r2SCAN+rVV10, with independent particles predicts that tetragonal Sn1 Te1 Zr1 (P4/nmm) (gap: HSE06, wavelength: 450, period: 100, width: 30, height: 150) has a refractive index n of the film at 450 nm of 3.86 and an extinction coefficient k of the film at 450 nm of 2.41.